Within r2SCAN meta-GGA, α-sodium disulphide [P-62m] is found to have a computed smallest direct gap of 2.05 eV.